DFT results

ZrFe2BC (space group Cmcm) by r2SCAN meta-GGA => mean atoms-in-molecules (AIM) charge on Zr 1.92 e, mean atoms-in-molecules (AIM) charge on Fe 0.32 e, mean atoms-in-molecules (AIM) charge on B -0.89 e, mean atoms-in-molecules (AIM) charge on C -1.67 e